{"compound": "low-density amorphous InGaZnO4 (5.24 g/cm³)", "system": "O vacancy (charge +1; the missing O was bonded to 2 Ga and 1 Zn; nearest metals Zn at 1.8 Å, Ga at 1.8 Å, Ga at 2.8 Å, Ga at 3.7 Å and In at 3.9 Å)", "method": "HSE06 on r2SCAN geometries", "remark": "not checked against measurements; a learned potential made the glass; this form is never the stable one in HSE06", "second-moment width √M2 of the full In, Ga and H ESR hyperfine envelope [mT]": 87.8, "root-mean-square width of the entire electron spin resonance spectrum arising from indium, gallium and hydrogen hyperfine interactions (neglecting the nucleus that broadens it most) [mT]": 14.6, "spin-density participation ratio normalised to a cell of about 170 atoms": 0.028}